Calculated properties

r2SCAN with a full core hole gives the O atom (of those within 4 Å) whose 1s level changes most at an O vacancy (charge +2) in a-InGaZnO (In:Ga:Zn = 5:1:3) (remark: such values missed their lab check; a learned potential made the glass; some sites aren't minima in HSE06; some sites include a lasting rearrangement of the glass) a ⟨ΔE_centroid⟩ (O K-edge XAS, same atom with defect minus without, mean over 27 sites) of 0.02 eV, a first-moment (centroid) shift ΔE of the O K-edge absorption versus the same atom in the defect-free host, lowest of 27 sites of -0.45 eV, an O K-edge absorption centroid shift relative to the same atom without the defect, maximum over 27 sites of 0.60 eV, a 1σ scatter of the O K-edge XAS center-of-gravity shift over 27 sites of 0.25 eV, an average shift in the center of gravity of the O K-edge absorption relative to the same atom without the defect (6 sites with 2 In and 2 Zn nearest neighbors) of 0.04 eV and an average shift in the center of gravity of the O K-edge absorption relative to the same atom without the defect (5 sites with 3 In and 1 Zn nearest neighbors) of -0.09 eV. r2SCAN with half a core hole predicts that the O atom (of those within 4 Å) whose 1s level changes most at an O vacancy (charge +2) in a-InGaZnO (In:Ga:Zn = 3:2:1) (remark: such values missed their lab check; a learned potential made the glass; some sites aren't minima in HSE06; some sites include a lasting rearrangement of the glass) has a ⟨ΔE_centroid⟩ (O K-edge XAS, same atom with defect minus without, mean over 36 sites) of -0.14 eV, a first-moment (centroid) shift ΔE of the O K-edge absorption versus the same atom in the defect-free host, lowest of 36 sites of -0.87 eV, an O K-edge absorption centroid shift relative to the same atom without the defect, maximum over 36 sites of 0.47 eV, a 1σ scatter of the O K-edge XAS center-of-gravity shift over 36 sites of 0.24 eV, an average shift in the center of gravity of the O K-edge absorption relative to the same atom without the defect (4 sites with 2 In and 1 Ga nearest neighbors) of -0.11 eV and an O K-edge NEXAFS centroid shift from the defect-free reference at the same atom, averaged over 5 sites with 2 In, 1 Ga and 1 Zn nearest neighbors of -0.13 eV.